Ba₃GeO₅ (space group I4/mcm), temperature: 300
functional: PET-OMAD, anharmonic (SCPH), static frequency at 300 K, on a structure that the potential relaxed and DFT didn't
static frequency of the lowest optical mode at Γ at 300 K by SCPH in a learned potential: 48 cm⁻¹

ordered BaHf₀.₅Ti₀.₅O₃ (space group Fm-3m), temperature: 300
functional: PET-OMAD, anharmonic (SCPH), static frequency at 300 K, on a structure that the potential relaxed and DFT didn't
static frequency of the lowest optical mode at Γ at 300 K by SCPH in a learned potential: 118 cm⁻¹

Ca3SbN (space group Pm-3m), temperature: 300
functional: PET-OMAD, anharmonic (SCPH), static frequency at 300 K, on a structure that the potential relaxed and DFT didn't
static frequency of the lowest optical mode at Γ at 300 K by SCPH in a learned potential: 115 cm⁻¹

Sc₂Se₂S (space group C2/m), temperature: 300
functional: PET-OMAD, anharmonic (SCPH), static frequency at 300 K, on a structure that the potential relaxed and DFT didn't
static frequency of the lowest optical mode at Γ at 300 K by SCPH in a learned potential: 95 cm⁻¹